Simulation summary

We ran PBEsol at r2SCAN's lattice on Zn_Ga-O_As in zinc-blende GaAs (charge 0, C3v symmetry) and found that its average O–Ga bond length (3 bonds of the defect O, 64-site supercell, single k-point) is 2.016 Å.